First-principles data

| formula | space group | case | method | calculated band gap [eV] | lab value |
|---|---|---|---|---|---|
| orthorhombic NbO2 (niobium dioxide) | Cmcm | - | PBEsol | 0.00 | NbO2 (I41/a): band gap 0.88 eV |
| NbNiB2 | Pnma | (001) surface, 4.1 Å film | HSE06 | 0.00 | - |